DFT results

Calculations on CuAu-ordered In0.5Ga0.5Sb (#115) with r2SCAN+rVV10 yield a G of 27.2 GPa, an E of 69.1 GPa, a Poisson's ratio of 0.27, a mass density of 5.64 g/cm^3, a bulk modulus of 50.0 GPa and a universal elastic anisotropy index of 0.47.
With DFT-r2SCAN, we obtain for La6Pd2Al (#71) a V/N of 30.7 Å³ per atom.
Calculations on Ta2V3Sn (#194) with DFT-r2SCAN yield a magnitude of the V quadrupole coupling constant of 2.67 MHz, a highest zero-field quadrupole resonance frequency of the V nuclei of 0.522 MHz, a tin electric field gradient (V_zz) of -9.93 ×10²¹ V/m² and a tin electric field gradient (EFG) asymmetry parameter of 0.00.
Calculations on CaCu5Si2 (#71) with DFT-r2SCAN yield a mean Bader atomic volume of calcium of 13.2 Å^3, a mean Bader atomic volume of copper of 14.4 Å^3 and a mean Bader atomic volume of silicon of 16.2 Å^3.
Calculations on GaSnGe2 (#122) with DFT-r2SCAN yield an ε_1 at 633 nm of 3.4 and an ε_2 at 633 nm of 6.7.
With DFT-r2SCAN, we obtain for NbCo2B (P21/c) a mean Bader atomic volume of niobium of 12.2 Å^3, a mean Bader atomic volume of cobalt of 11.1 Å^3 and a mean Bader atomic volume of boron of 8.6 Å^3.
Calculations on Ca2Co2Ge2C (#12) with DFT-r2SCAN (remark: metallic, and in good metals electrons carry most of the heat) yield a B/G ratio of 1.56, a P-wave velocity V_P of 5.42 km/s, a sound velocity v_T (shear mode) of 3.19 km/s, a Debye-averaged speed of sound of 3.53 km/s, a T_Debye of 413 K and a minimum lattice thermal conductivity of 1.0 W/(m K).
Calculations on Ga2AlCrO6 (#146) with r2SCAN+U yield an aluminum electric field gradient (V_zz) of 0.25 ×10²¹ V/m², an aluminum electric field gradient (EFG) asymmetry parameter of 0.01, a magnitude of the Al quadrupole coupling constant of 0.903 MHz, a highest zero-field quadrupole resonance frequency of the Al nuclei of 0.271 MHz, a chromium electric field gradient (V_zz) of 0.152 ×10²¹ V/m² and a chromium electric field gradient (EFG) asymmetry parameter of 0.05.
Calculations on K3Ba2PuO6 (#12) with r2SCAN shifted to the HSE06 gap yield a static refractive index n(0) of 1.81, an electronic part of the relative permittivity (ε_el) of 3.29, an index of refraction n for 589 nm light of 1.85, a static electronic birefringence of 0.057, a birefringence (λ = 589 nm) of 0.062 and an Abbe coefficient of 34.
With DFT-r2SCAN, we obtain for the 121Sb Mössbauer spectrum of Sr3Ga2SbO9 (#164) a Sb isomer shift relative to InSb of 8.92 mm/s, an antimony nuclear quadrupole coupling e²Qq of 0.13 mm/s, an antimony electric field gradient (V_zz) of -0.30 ×10²¹ V/m² and an antimony electric field gradient (EFG) asymmetry parameter of 0.00.
With DFT-r2SCAN, we obtain for matsubaraite (Sr4Ti5Si4O22) (#12) a splitting of the top two valence bands of 0.06 eV.
With DFT-r2SCAN, we obtain for Zr6CBi (#148) an elastic stiffness C11 of 186 GPa, an elastic stiffness C12 of 65.4 GPa, an elastic stiffness C13 of 72.3 GPa, an elastic stiffness C33 of 187 GPa, an elastic stiffness C44 of 54.3 GPa and an elastic stiffness C14 of 7.3 GPa.
With DFT-r2SCAN, we obtain for Mg4Rh3Zn (I4/mmm) a V/N of 15.1 Å³ per atom.
Calculations on Sr2Pt2Au (Immm) with DFT-r2SCAN yield a CIELAB lightness of 72, a colour parameter a* of 1, a b* value of 7 and a CIELAB chroma of 7.
With DFT-r2SCAN, we obtain for LaAgZn2 (#225) a 3d orbital population per Zn atom (occupied states) of 9.9 and a centroid of the occupied Zn 3d PDOS (E_F = 0) of -7.31 eV.
Calculations on Sr3SbP (P21/c) with r2SCAN+rVV10 yield a NN Sr–P separation of 2.98 Å and a NN Sr–Sb separation of 3.32 Å.